We ran r2SCAN on Mn3CuAl4 intermetallic [P4/mmm] and found that its mean Bader charge (Mn) is -0.52 e, its mean Bader charge (Cu) is -1.36 e and its mean Bader charge (Al) is 0.73 e.
When gallium tin sulfide (GaSnS3) [P21] is calculated with r²SCAN+rVV10, the mean Bader charge (Ga) is 1.30 e, the mean Bader charge (Sn) is 1.36 e and the mean Bader charge (S) is -0.88 e.